Formula; System; Theory; Remark; IR band intensity per simulation cell (electric field along the surface normal) [km/mol]
α-cristobalite SiO2(101) with 4.9 single silanols per nm²; band of the skeletal bend at CH bonded to two C and Ru (2 modes per cell) at the reacting site before the step O-Ru(C5H5)(CO)2* + H2O → O-Ru(OH)(CO)2* + CpH (earlier: RuCpEt(CO)2 binds at O-H and loses Et as C2H6), 1.6 nm² cell; rev-vdW-DF2; not checked against measurements; 7.9